Calculated properties

When LiMgTiWO6 (R3) is calculated with r2SCAN+rVV10, the plasma frequency along a is 1.78 eV, the plasma frequency along b is 1.78 eV, the plasma frequency along c is 2.43 eV and the highest plasma frequency of any direction is 2.43 eV.
When SiTe (silicon monotelluride) (R3m, #160) is calculated with r2SCAN meta-GGA, the formation energy is 0.3 eV/atom.
We ran Boltzmann equation in the hybrid HSE06 on CsCuO (I4/mmm, #139) (temperature: 300) and found that its mean lattice thermal conductivity in HSE06 at 300 K is 0.84 W/(m K), its lattice thermal conductivity in its worst direction at 300 K by the Boltzmann equation in HSE06 is 0.83 W/(m K), its ratio of the best direction's lattice thermal conductivity to the worst's at 300 K by the Boltzmann equation in HSE06 is 1.06, its mean width of the phonons, as a share of their frequency, at 300 K by the Boltzmann equation in HSE06 is 4.60 % and its share of the lattice thermal conductivity that is tunnelling between modes at 300 K by the Boltzmann equation in HSE06 is 17.56 %.
When Ag2Zr(PO4)2 (P-3, #147) is calculated with HSE06 hybrid DFT, the calculated band gap is 4.8 eV.
When Tc8BC (P-6m2) is calculated with time-dependent r2SCAN, the main peak of electron energy loss by TDDFT is 28.5 eV.
We ran r2SCAN meta-GGA on La3MnON4 (I4/mcm, #140) and found that its shear modulus is 73 GPa and its Young's modulus is 189 GPa.
We ran r2SCAN+rVV10 on CsIn3F6 (Fm-3m, #225) and found that its shear modulus is 23 GPa and its Young's modulus is 60 GPa.
We ran r2SCAN+rVV10 on Lu2TeS2 (Immm) and found that its bulk modulus is 55 GPa.
When Ni2TiTe2 (Pmma, #51) is calculated with r2SCAN meta-GGA, the volume is 21 Å³/atom.
We ran r2SCAN+rVV10 on the (0 1 0) surface of BaAg2S2 (Pnma, #62) and found that its surface energy is 0.7 J/m2.
When K2TeSe2 (Cmc2_1, #36) is calculated with r2SCAN+rVV10, the density is 3.86 g/cm³, the energy above competing phases is -47 meV/atom and the cohesive energy is 2.93 eV/atom.
When the (0 1 1) surface of Cs2WO3(SeO3) (Pnma, #62) is calculated with r2SCAN meta-GGA, the surface energy is 0.2 J/m2.